We ran r2SCAN+rVV10 on rev-vdW-DF2 geometries on an ordered monolayer of the phosphonic acid C18H39O3P (R-PO(OH)2 → RPO3H* + ½ H2, R = octadecyl) on pristine Ir(111) (packing density 5.24 molecules/nm², 1 per supercell) (remark: not checked against measurements) and found that its surface work function prior to functionalisation is 5.64 eV.
When the recoil ejection of H from the surface of Ge(100)-(2×1), with one H on each dimer atom (kick along the outward normal to the H atom, which has 1 H-Ge bond to the surface and is outermost, 1.28 nm² cell at 0 K, one trajectory after a recoil of 3.311 eV) is calculated with r2SCAN molecular dynamics, the H rise (t = 2.26 fs) is 0.53 Å, the H rise (t = 5.24 fs) is 1.05 Å, the H rise (t = 9.65 fs) is 1.56 Å and the H rise (t = 15.81 fs) is 2.06 Å.